Formula & Space group & Case & Theory & Remark & Lowest optical phonon at the zone centre (negative if imaginary) [cm⁻¹] \\
\hline
Ni6Al2BiSb & Pmm2 & - & MACE-MPA-0 (machine-learned potential) & - & 33.86 \\
α-WO3 & P4/nmm & biaxially strained by -4.5% in the (110) plane, cell otherwise fixed & GGA-PBEsol & - & -310.1 \\
Au2In & I4/mmm & - & GGA-PBEsol & - & 84.01 \\
PbCd5S2Se4 & Cm & - & MACE-MPA-0 (machine-learned potential) & - & 10.96 \\
KScHf2Se6 & Amm2 & - & PET-OMat-S (machine-learned potential) & - & -45.06 \\
BiScSTe2 & R3m & - & LDA & - & 41.98 \\
ordered Sn0.5Ge0.5O2 & Cmmm & uniaxial strain ∥ [010]: +1.2% & r²SCAN & - & 135.4 \\
CdBeSSe & P3m1 & - & PET-OMAD-S (machine-learned potential) & - & 37.15 \\
PdSnSb2 & R3m & - & GGA-PBEsol & - & 28.27 \\
SiZrO4 & I-4m2 & ε_biax = -1.2% in the (001) plane & rigid-ion Morse (force field) & doubtful: it relaxed to a cell whose proportions differ from the given one's by over 8% & -154.7 \\
RhNi2Al3 & P-3m1 & - & GGA-PBE & - & 135.0 \\
Si-II & - & uniaxial strain ∥ [110]: -1.2% & GGA-PBEsol & - & 132.1 \\
ZnSiN2 & P3m1 & at 3 GPa & PET-OMAD-S (machine-learned potential) & - & 172.8 \\
K2TaNbO6 & P4/mmm & +2.4% uniaxial strain along [001], other dimensions held & GGA-PBE & - & -279.1 \\
rocksalt NaF & Fm-3m & uniaxial strain ∥ [110]: -2% & MACE-MPA-0 (machine-learned potential) & - & 196.2 \\
cuprite (Cu2O) & - & uniaxial strain ∥ [111]: +1.5% & PBE+U & - & 57.18 \\